{"formula": "Cs4KCuO2Se", "sg": "P4/mmm", "case": "Br substituting for Se, 1 in 4", "xc": "DFT-PBEsol", "remark": "doubtful: the moment doesn't fit the electron count, so bands are partly filled on this k-mesh", "theoretical largest eigenvalue gap in the neighborhood of the Fermi level [eV]": 0.472, "theoretical energy separation between the highest filled and lowest empty states [eV]": 0.000}
{"formula": "Ba3VO5", "sg": "No. 140", "case": "Sr substitutional on Ba (10-fold site), substitution level 1/12", "xc": "DFT-r2SCAN", "remark": "doubtful", "theoretical largest eigenvalue gap in the neighborhood of the Fermi level [eV]": 1.734, "theoretical energy separation between the highest filled and lowest empty states [eV]": 0.339}
{"formula": "coloradoite (mercury telluride)", "case": "Ge substitutional on Hg, substitution level 1/16", "xc": "DFT-HSE06", "theoretical largest eigenvalue gap in the neighborhood of the Fermi level [eV]": 0.537, "theoretical energy separation between the highest filled and lowest empty states [eV]": 0.537, "expt.": "undoped HgTe (F-43m): band gap = 0.0 eV (300 K)"}
{"formula": "CdZnSeTe", "sg": "No. 24", "case": "Sb substitutional on Zn, substitution level 1/8", "xc": "DFT-HSE06", "theoretical largest eigenvalue gap in the neighborhood of the Fermi level [eV]": 1.223, "theoretical energy separation between the highest filled and lowest empty states [eV]": 0.000}
{"formula": "Cs2KRhCl6", "sg": "No. 225", "case": "Ba substitutional on K, substitution level 1/4", "xc": "DD-r2SCANH", "theoretical largest eigenvalue gap in the neighborhood of the Fermi level [eV]": 3.163, "total spin moment per cell [μB]": 1, "maximum spin magnetic moment on a single atom [μB]": 0.321}
{"formula": "perovskite lanthanum indate", "case": "S substitutional on O (4-fold site), substitution level 1/24", "xc": "HISS", "theoretical largest eigenvalue gap in the neighborhood of the Fermi level [eV]": 4.762, "theoretical energy separation between the highest filled and lowest empty states [eV]": 4.762}
{"formula": "NaLa2TaO6", "sg": "No. 146", "xc": "DFT (LDA)", "theoretical largest eigenvalue gap in the neighborhood of the Fermi level [eV]": 4.098, "theoretical energy separation between the highest filled and lowest empty states [eV]": 4.098}
{"formula": "Hg2Zn6S5Se3", "sg": "No. 156", "case": "Te substitutional on S (site 4 of 5), substitution level 1/15", "xc": "DFT-HSE06", "theoretical largest eigenvalue gap in the neighborhood of the Fermi level [eV]": 0.910, "theoretical energy separation between the highest filled and lowest empty states [eV]": 0.910}